Computed values

dimorphite (tetraarsenic trisulfide), +1% biaxial strain in the (001) plane / mBEEF / hole conductivity effective mass (directional harmonic mean) 2.174 m₀
BaSrCa2P2O (I4mm, tetragonal) / GGA-PBEsol / effective mass of electrons 0.21 m₀
KHCl2 (P21/m) / DFT-LDA (remark: doubtful: it includes the strain energy of another functional's geometry) / formation energy from the elements -1.4 eV atom⁻¹
Ni3Pt4Cu (P4/mmm, tetragonal) / DFT-LDA (remark: doubtful: it includes the strain energy of another functional's geometry) / formation energy from the elements -0.1 eV atom⁻¹
MnPd5Si (P4/mmm, tetragonal) / TPSS / magnetization M 0.6 μ_B/atom
TaMoCo (P3m1, trigonal) / EAM (force field) (remark: without LO-TO splitting) / highest optical phonon frequency at Γ 229 1/cm
Ba3SrMg2Si4O14 (Cm, monoclinic), +3% uniaxial strain along [010] / HSE / calculated minimum direct energy gap 6.270 eV / strain energy per atom 5.311 meV atom⁻¹ / applied uniaxial stress (σ > 0 for tension) 4.023 GPa
MgCdIn4Se8 (R3m, rhombohedral) / PET-OMat-S (machine-learned potential) / lowest zone-centre optic mode frequency (negative when imaginary) 26.57 1/cm
Cu4ZrSnTe6 (Cm) / MACE-MPA-0 (machine-learned potential) / G_VRH 8.39 GPa / VRH-averaged elastic modulus E 23.59 GPa / Hill-averaged Poisson ratio 0.406 / polycrystalline longitudinal elastic wave velocity vl 3.026 km s⁻¹ / speed of sound (shear waves, polycrystal) 1.206 km s⁻¹ / Debye temperature from elastic wave velocities 131.7 K
BaVNiP2 (I-4m2, tetragonal), +1% biaxial strain in the (001) plane / MACE-MPA-0 (machine-learned potential) / mean atomic volume 20 Å3/atom
Ga2ScAl3N4P2 (Cm), +1% biaxial strain in the (001) plane / HSE / calculated minimum direct energy gap 0.816 eV / strain energy per atom 1.975 meV atom⁻¹ / average in-plane normal stress (+ tensile, − compressive) 2.233 GPa
TlUF6 (R-3, rhombohedral) / TM / magnetization M 0.1 μ_B/atom